[r2SCAN] intermetallic Ti₃Ru in Cmcm, orthorhombic, (010) facet, film 13.3 angstroms in thickness: avg. NN distance r_NN = 2.612 Å, vertical distance between the film's topmost and bottommost nuclei = 11.01 Å, shortest interatomic distance d_min = 2.554 Å
[HSE06] thallium indium scandium oxide Tl₃InSc₄O₈ in Pm, monoclinic: formation energy referenced to the Ima2 phases of TlScO₂ and InScO₂ = -1.429 meV/atom
[LDA] Ga₃Al₂P₂Sb₃ in R3m, rhombohedral, (112̄0) facet, film 6.2 angstroms in thickness: computed lowest direct band-gap energy E_dir = 0.278 eV
[HSE06] CuGaBr4 in I-4, Sn substituting for Ga, 20% Sn: unit cell dimension a = 6.137 Å, unit cell dimension c = 10.72 Å, average of the 4 shortest interatomic distances from the doping site = 2.655 Å
[PBEsol] Al₂BP₃, (100) thin film, around 7 Å in thickness, indices relative to the ordered structure's axes: unit cell dimension a = 5.252 Å, lattice constant b = 10.94 Å, avg. NN distance r_NN = 2.085 Å, thickness between the outermost atoms = 5.830 Å
[TASK] GaAlP2 in P2/m, (001) surface, 6.5 Å film: VBM depth below vacuum = 5.82 eV
[WC] intermetallic NiTi in P2₁/m, monoclinic, (001) facet, film 4.6 angstroms in thickness (remark: doubtful: it includes the strain energy of another functional's geometry): surface energy σ = 1.93 J/m²
[HSE06] Sc₂ZrNiAu₂Al₃ in Amm2, orthorhombic, (010) facet, film 12.5 angstroms in thickness (remark: doubtful: it includes the strain energy of another functional's geometry): surface energy σ = 1.75 J/m²
[r2SCAN] silver nickel telluride AgNiTe₂ in R3̄m, rhombohedral, Pb_Ag center, 1 out of 7: unit cell dimension a = 3.840 Å, unit cell dimension c = 20.91 Å, average of the 6 shortest interatomic distances from the doping site = 3.105 Å, change in cell volume per atom = 2.615 %
[LDA] ZrSiC₂ in P3m1, trigonal, Nb_Zr center, 1 out of 9 (remark: doubtful: it includes the strain energy of another functional's geometry): substitutional energy = 0.65 eV
[r²SCAN+SOC] intermetallic Ca₂Pd₆Ga in C2/m, monoclinic, Zn_Pd center (11-fold site), 1 out of 24: mean density of states in a window of roughly ±0.4 eV centred on E_F = 0.332 states/eV per atom
[r²SCAN+SOC] intermetallic ZrPd₆Bi in P4/mmm, tetragonal, neutral Pd_Bi center, relative to the pure elements, supercell of 32 atoms: E_f = 0.00 eV
[r2SCAN] rubidium zinc oxide Rb₂Zn₃O₄ in C2/c, monoclinic, neutral V_O center (site 1 of 2), relative to the pure elements, supercell of 36 atoms: E_f = 4.34 eV
[HSE06] La₄Cu₈Ge₂Sb₅P in I4̄2m, tetragonal: computed bandgap energy = 0.00 eV
[GW (G₀W₀@r²SCAN)] NaBa₄B₃N₆ in Im3̄m, cubic, neutral Nᵢ center, 28 atoms per supercell (remark: doubtful): computed largest energy gap near the Fermi level = 2.356 eV
[LDA] α-PbO2-type manganese difluoride, neutral Hᵢ center, in the fluorine-rich limit, using a cell of 24 atoms (remark: doubtful: it includes the strain energy of another functional's geometry): E_f = 1.52 eV